Computed values

1. NaLiCa4Sb2O2 [P2/m, No. 10]: r²SCAN+rVV10 calculated band gap 1.3 eV